Within r²SCAN+D3(BJ), AlCuSSe (space group Cm) ((11-20) biaxial strain ε∥ = -2.25%, ordered-cell indexing) is found to have a theoretical widest gap near the Fermi level of 0.436 eV and a theoretical gap between filled and empty levels of 0.436 eV. The (11-20) surface of LuSi2 (space group P6/mmm) (4.1 Å film) was studied in PBE, where its density of states within about 0.2 eV of the Fermi level equals 0.766 states/eV per atom.